Th2Se5 (P42/nmc): theory against experiment

### Density
| source | value | notes |
|---|---|---|
| expt. | 8.34 g/cm³ | tetragonal, calculated from X-ray cell |
| expt. | 8.21 g/cm³ | tetragonal, directly measured, not X-ray |
| rev-vdW-DF2 | 8.37 g/cm³ | calculated |